r²SCAN+rVV10 predicts that hexagonal gadolinium indate has a calculated band gap of 2.37 eV. PBE0 predicts that ordered Ba0.125Ca0.875F2 (space group No. 225) has a calculated band gap of 9.79 eV. DD-r²SCANH with spin-orbit coupling gives Ag1 Ga1 Se4 Zn2 (space group No. 121) a calculated band gap of 2.08 eV. r2SCAN predicts that Li10 O9 Zn4 (space group No. 137) has a calculated band gap of 2.96 eV. HSE06 gives Rb2 S4 Zn3 (space group No. 72) a calculated band gap of 3.73 eV. HSE06 predicts that Al2 Ga1 Te3 (space group No. 12) has a calculated band gap of 1.99 eV. HSE06 predicts that F6 Rb2 W1 (space group No. 164) has a calculated band gap of 1.96 eV. G0W0 with spin-orbit coupling predicts that ordered Ga0.75Al0.25P (space group No. 121) has a calculated band gap of 2.43 eV. r2SCAN gives Li2ZnGeO4 (lithium zinc germanate) (space group No. 7) a calculated band gap of 3.85 eV. r2SCAN gives Ag24RuP23S24 (space group Cm) a calculated band gap of 0.00 eV. r2SCAN predicts that Hg2 K3 Pd1 (space group No. 71) has a calculated band gap of 0.00 eV. DD-r²SCANH with spin-orbit coupling gives Ca2 O6 Sb1 Y1 (space group No. 148) a calculated band gap of 7.21 eV.